First-principles data

1. zirconium titanium oxide Zr<sub>3</sub>TiO<sub>8</sub> in Cm: hybrid DFT (HSE06) energy of mixing from TiO2 and ZrO2 in the C2/m structure 9.792 meV/atom
2. zirconium titanate in Cm: AM05 (remark: doubtful: it includes the strain energy of another functional's geometry) energy of mixing from TiO2 and ZrO2 in the C2/m structure 27.43 meV/atom